Simulation summary

Crystal  Case  Theory  Remark  Result
subsurface interstitial O under the TiN(100) surface  1.4 O atoms/nm², most stable site up to 2.15 Å deep  rev-vdW-DF2  a host atom moved far off its site  ν_min(O) (lowest of 3 modes, fixed host) 253 cm-1; O vibrational frequency (second highest of three modes, frozen lattice) 371 cm-1; O vibrational frequency (highest of three modes, frozen lattice) 488 cm-1
one additional O atom incorporated in an amorphous Hf41Si11N48 matrix  in one cell, at the highest saddle of the easiest endless path, with nearby atoms Si 1.61, Hf 2.38, Hf 2.43, Hf 2.52 Å away  DFT-r2SCAN  a learned potential made the glass; no mode is imaginary here, as the unstable one also moves the host  oxygen vibrational wavenumber in the fixed host (lowest of three modes) 172 cm-1; second-highest of the three vibrational frequencies of O in the frozen host 259 cm-1; O vibrational frequency (frozen host, highest of three modes) 734 cm-1
transition state for inward diffusion of O at IrAl(110) with mixed Al/Ir termination  5.9×10¹⁴ O atoms/cm² adlayer (3 per cell), weakest-bound atom, others on the surface, between most stable sites at ≤ 2.15 Å and 2.15–4.3 Å depth  rev-vdW-DF2  the saddle leads to a state with another adatom moved  smaller of the two oxygen normal-mode frequencies transverse to the reaction path with the host immobilized 590 cm-1; higher of the two O vibrational frequencies perpendicular to the path (host atoms fixed) 684 cm-1
subsurface interstitial O under the Co/Si-terminated CoSi2(110) surface  the most weakly bound atom of an adsorbed layer of 9.9 O atoms/nm² (8 per cell), with the others left on the surface, most stable site up to 2.15 Å deep  rev-vdW-DF2  metastable, as a structure with a displaced host atom lies lower  ν_min(O) (lowest of 3 modes, fixed host) 291 cm-1; O vibrational frequency (second highest of three modes, frozen lattice) 546 cm-1; O vibrational frequency (highest of three modes, frozen lattice) 773 cm-1